At the PBEsol level, BaCaSbH (P6₃mc) shows a mean electron mass of 1.23 m_e.
At the r²SCAN level, the sodium rubidium lanthanum oxide NaRbLa₂O₄ (P-6m2) shows a mean electron mass of 0.53 m_e.
At the r2SCAN+D3(BJ) level, C7H7NO2S4 (P21/c) (remark: doubtful) shows a mean electron mass of 3.61 m_e.
According to r²SCAN, Cs₄Pb₄I₃Cl₉ (Pm) (+3% biaxial strain in (100), no Poisson relaxation) has a mean electron mass of 0.90 m_e.
According to PBEsol, Pb₂Cd₄SSe₅ (P3m1) has a mean electron mass of 0.19 m_e.
At the MS1 level, the barium strontium titanium sulfide BaSrTiS₄ (P2₁/m) shows a mean electron mass of 1.30 m_e.
According to PBEsol, PbScAuSe3 (P21/m) (remark: doubtful: the gap is so narrow that the bands may be inverted) has a mean electron mass of 0.20 m_e.
According to r²SCAN, Ge₄RuP₄ (P1) (under uniaxial strain of -2.25% in the [100] direction, other dimensions fixed) has a mean electron mass of 0.24 m_e.
According to r²SCAN, Cs3RbK2P2 (P3m1) has a mean electron mass of 0.21 m_e.
At the LDA level, C₆H₃F₃ (C2/c) (under 3 GPa pressure) shows a mean electron mass of 2.80 m_e.
According to SCAN, the lead magnesium sulfide PbMgS₂ (I-42d) has a mean electron mass of 0.51 m_e.
According to r²SCAN, kyanite (Al2SiO5) (P-1) (+2% biaxial strain in the (001) plane, other dimensions held) (remark: doubtful: a label or description may not fit the structure that was computed) has a mean electron mass of 0.41 m_e.
At the MVS level, the zinc indium aluminum selenide Zn₃InAlSe₆ (R3) (biaxial ε∥ = -1.5%, (0001) plane) shows a mean electron mass of 0.23 m_e.
According to r2SCAN+SOC, YInOSe₂ (P4/nmm) (remark: doubtful) has a mean electron mass of 2.19 m_e.
According to MS2, TiMnRhGe (F-43m) has a mean electron mass of 3.55 m_e.
According to PBEsol, MgZn₂InGaO₆ (Pm) has a mean electron mass of 0.20 m_e.